formula	symmetry	system	functional	remark	result
InGa5P6	Cm	-	PBE	-	direction-averaged hole mass mh (harmonic mean) 0.204 m0
KYTi2O6	Amm2	on the lattice of KYHf2O6	LAK	-	direction-averaged hole mass mh (harmonic mean) 1.621 m0
Al7P2As5	R3m	-0.5% biaxial strain in the (0001) plane	PBE	-	direction-averaged hole mass mh (harmonic mean) 0.277 m0
ordered Hf0.5Zr0.5O2	Pmmn	-	PBEsol	doubtful	direction-averaged hole mass mh (harmonic mean) 1.721 m0
Cs2CdPbBr6	Fm-3m	-	LAK	-	direction-averaged hole mass mh (harmonic mean) 0.561 m0
titanium orthosilicate	Cmmm	+0.5% biaxial strain in the (010) plane	LDA	-	direction-averaged hole mass mh (harmonic mean) 1.901 m0
ordered Mg0.5Zn0.5O	R3m	-2.25% biaxial strain in the (10-10) plane	r2SCAN	doubtful	direction-averaged hole mass mh (harmonic mean) 0.827 m0
BaPbZr2O6	Cm	-	mBJ	doubtful	direction-averaged hole mass mh (harmonic mean) 1.899 m0
ordered MoS1.5Se0.5	-	free-standing 2D crystal, +2% biaxial strain in its plane	GFN1-xTB (tight binding)	-	direction-averaged hole mass mh (harmonic mean) 1.148 m0; total energy per atom referenced to zero strain 7.950 meV atom⁻¹; mean in-plane stress (σxx + σyy)/2 (negative in compression) 1.955 N/m
ordered AlSb0.75P0.25	P-43m	+1% uniaxial strain along [111]	PBEsol	-	direction-averaged hole mass mh (harmonic mean) 0.189 m0; total energy per atom referenced to zero strain 0.805 meV atom⁻¹; uniaxial stress σ (positive in tension) 0.994 GPa
ScGe2SbTe5	P3m1	-	rev-vdW-DF2	-	direction-averaged hole mass mh (harmonic mean) 0.130 m0
LaBiAl2O6	P42/mcm	-	r²SCAN+rVV10	-	direction-averaged hole mass mh (harmonic mean) 1.135 m0